We ran HSE06 on a Na_Zn center in zinc blende ZnSe (F-43m) and found that its distance from the Na atom to its nearest neighbour, Se (charge 0) is 2.64 Å and its displacement of the Na atom from the lattice site (charge 0) is 0.16 Å.
When interstitial Na in As2Se3 (C2/m) is calculated with DD-RSH-CAM, the distance from the Na atom to its nearest neighbour, Se (charge +1) is 2.79 Å.
When a Na_i center in gamma-InSe is calculated with DD-RSH-CAM, the distance from the Na atom to its nearest neighbour, Se (charge +1) is 2.83 Å.
We ran DD-RSH-CAM on Na on Ge's site in cristobalite-like GeSe2 (I-42d) (remark: this charge state isn't settled) and found that its distance from the Na atom to its nearest neighbour, Se (charge -1) is 2.68 Å, its displacement of the Na atom from the lattice site (charge -1) is 1.91 Å, its distance from the Na atom to its nearest neighbour, Se (charge -3) is 2.73 Å and its displacement of the Na atom from the lattice site (charge -3) is 0.04 Å.
We ran r²SCAN+rVV10 on a Na_Ge center in α-GeSe (Pnma) and found that its distance from the Na atom to its nearest neighbour, Se (charge -1) is 2.85 Å and its displacement of the Na atom from the lattice site (charge -1) is 0.46 Å.